Computed values

With DFT-PBEsol, we obtain for ordered Sn₁.₂₅Si₀.₇₅Pb [P3m1, No. 156] (at 1 GPa) a density of states within about 0.4 eV of the Fermi level of 0.246 states/eV per atom.

With hybrid DFT (HSE06), we obtain for Pb₂MgSeTe₂ [I4/mmm, No. 139] a computed band gap of 1.09 eV.

Calculations on In₂TeS₄ [C2/m, No. 12] with MN12-SX yield a computed band gap of 1.62 eV.

With PET-OMAD-S (machine-learned potential), we obtain for In₂AlP₃ [C2/m, No. 12] (biaxial ε_∥ = +1.5%, (001) plane) a volume of 19.6 Å³/atom.

With r²SCAN+rVV10, we obtain for ordered Ge₀.₈Sn₀.₂S₀.₆Te₀.₄ [R3m, No. 160] a formation energy of -0.18 eV/atom.

Calculations on AgCuIn2 [P-6m2] with DFT (r2SCAN) (remark: doubtful) yield a mean Fermi velocity of 10.16 10⁵ m/s.

With DFT-PBEsol, we obtain for ScCd₃AlO₆ [R3m, No. 160] a volume of 13.3 Å³/atom.

Calculations on GaSeBr7 [Pc] (+2% uniaxial strain along [100]) with evGW0@r²SCAN yield a computed smallest direct gap of 4.380 eV.

With DD-r²SCANH, we obtain for CH₈N₄O₄S [P-1, No. 2] (at 1.5 GPa) a computed smallest direct gap of 9.427 eV.

With hybrid DFT (HSE06), we obtain for Ag₃Cu₅ [P2/m, No. 10] (biaxial ε_∥ = -1.5%, (001) plane) (remark: doubtful: the k-mesh, or the interpolation on it, may be too coarse) a density of states within about 0.2 eV of the Fermi level of 0.223 states/eV per atom.

With DFT-PBEsol, we obtain for V₅MnFe₄ [P4/mmm, No. 123] ((001) in-plane biaxial strain of +3%, no out-of-plane cell relaxation) a density of states within about 0.2 eV of the Fermi level of 1.179 states/eV per atom, a spin polarisation near the Fermi level of 55.76 %, a largest spin moment on one atom of 1.118 μB, an energy relative to the unstrained cell of 31.42 meV/atom and a mean in-plane stress, positive in tension of 13.73 GPa.

With DFT (r2SCAN), we obtain for Ti₃Te₄ [C2/m, No. 12] a shortest distance from Ti to its first shell of neighbours of 2.710 Å and a longest distance from Ti to its first shell of neighbours of 3.464 Å.

Calculations on CaCu₂Al [R-3m, No. 166] with DFT (r2SCAN) yield a density of states within about 0.2 eV of the Fermi level of 0.409 states/eV per atom, a mean Fermi velocity of 7.754 10⁵ m/s, a shear modulus (Hill average) of 34.52 GPa, a Young's modulus (Hill average) of 87.32 GPa, an elastic constant C11 of 165.6 GPa and an elastic constant C12 of 51.00 GPa.

Calculations on CSe2 [P42/mnm] with GW (G₀W₀@HSE06) yield a computed smallest direct gap of 4.393 eV.

With hybrid DFT (HSE06), we obtain for LuNbSe₄ [C2/c, No. 15] a computed smallest direct gap of 0.673 eV.

With MS2, we obtain for TiPtCoCu [Pmmm, No. 47] a density of states within about 0.2 eV of the Fermi level of 0.269 states/eV per atom and a mean Fermi velocity of 3.543 10⁵ m/s.